We ran HSE12s on Ca2CdSb2 (Cmc21) and found that its calculated electronic band gap is 0.83 eV.

We ran HSE06 hybrid DFT on V₃S₂Te₄ (P3m1) (ferromagnetic (112̄0) planes stacked antiferromagnetically) and found that its calculated electronic band gap is 0.00 eV.

When RuNi₂Pt₂Pd (P4/mmm) is calculated with DFT (PBEsol), the calculated electronic band gap is 0.00 eV.

When HfZr₂S₃Te₃ (Cm) (under an applied pressure of 1.5 GPa) is calculated with TM, the calculated electronic band gap is 0.00 eV.